Calculated properties

r2SCAN run on NbAs (Pnma), on the lattice of MoAs finished: reflectance R at λ = 589 nm = 47.72 %, n(589 nm) = 3.560, n(193 nm) = 2.212, imaginary refractive index (193 nm) = 2.519
optPBE-vdW run on PbCrF4 (C2/m) finished: hole effective mass (harmonic mean over directions) = 3.949 m₀, maximum local spin moment = 3.630 μB
r2SCAN run on Ba2LuTaO6 (P4/mmm) finished: formation energy from the elements = -3.4 eV per atom
PET-OMat-S (machine-learned potential) run on TaCu5 (C2/m) finished: formation energy from the elements = 0.1 eV per atom
PBEsol run on IrNi3SiGe (P-6m2) finished: mean atomic volume = 12 A^3/atom
DSH run on MgCdTe2 (Amm2) finished: theoretical minimum direct band gap = 2.547 eV
LDA run on RuIrCo (P3m1) finished: formation energy from the elements = 0.0 eV per atom
PET-MAD-S 1.6 (machine-learned potential) run on Sc6Bi2SbTe3 (C2/m), -1.5% (001) biaxial strain finished: mean atomic volume = 26 A^3/atom
PBEsol run on blue gold (AuIn2), +1.5% [111] uniaxial strain, lateral dimensions fixed finished: DOS near EF (about ±0.2 eV) = 0.347 states/eV per atom, ⟨vF⟩ = 11.51 10⁵ m/s, strain energy = 1.195 meV/atom, uniaxial stress (tension positive) = 1.303 GPa
LDA run on CrCu2ZnN (P4/mmm) finished: magnetization M = 0.2 Bohr magnetons per atom
PBEsol run on Pt4Co4Ge (I4/mmm) finished: mass density = 15.50 g/cm3, ⟨dNN⟩ = 2.547 Å, lattice constant a = 7.877 Å, c-axis lattice parameter = 3.760 Å, average distance from the Ge site to its 12 nearest neighbors = 2.616 Å
LDA run on H3CdSBr3 (P1) finished: mean atomic volume = 21 A^3/atom
r2SCAN+D3(BJ) run on HfTiS2Se2 (P-3m1), -0.5% (0001) biaxial strain finished: DOS near EF (about ±0.2 eV) = 0.205 states/eV per atom, strain energy = 0.653 meV/atom, average in-plane stress (tensile positive) = -0.800 GPa
r2SCAN run on La4Y2Ge3Se3 (P-1) finished: mass density = 5.769 g/cm3, ⟨dNN⟩ = 2.994 Å, lattice constant a = 7.468 Å, length of lattice vector b = 7.474 Å, c-axis lattice parameter = 7.494 Å
r2SCAN run on BaYAlO4 (I4mm) finished: mean atomic volume = 13 A^3/atom
PBEsol run on NbSi2O6 (P-31m), -0.75% [0001] uniaxial strain finished: DOS near EF (about ±0.2 eV) = 0.561 states/eV per atom, strain energy = 0.460 meV/atom, uniaxial stress (tension positive) = -2.357 GPa
MN15 run on Ba2CuInO3S (P4/nmm), +1.5% shear strain between [110] and [001] finished: 50th-percentile optical transition energy = 9.698 eV
optPBE-vdW run on Cr3C2 (Cmcm) finished: DOS near EF (about ±0.2 eV) = 0.718 states/eV per atom
rSCAN run on N (P42/mnm) finished: average electron effective mass = 1.21 m₀
PBEsol run on BaBiPO6 (P312) finished: polycrystalline shear modulus in the Voigt-Reuss-Hill approximation = 41.11 GPa, modulus of elasticity (Hill average) = 108.5 GPa, elastic constant C11 = 207.0 GPa, elastic constant C12 = 110.0 GPa, elastic constant C13 = 52.14 GPa
r2SCAN run on Ru3GaC (Pm-3m), same cell size and shape as Co3GaC finished: theoretical bandgap = 0.0 eV
AM05 run on FePt3Ni2 (Cmmm) (remark: doubtful: it includes the strain energy of another functional's geometry) finished: formation energy from the elements = -0.2 eV per atom
HSE06 run on SmSF (R-3m) finished: magnetization M = 1.7 Bohr magnetons per atom
GW (G0W0@HSE06) run on monoclinic AlNbO4 (C2/m), +0.75% uniaxial strain along [010] finished: theoretical bandgap = 6.2 eV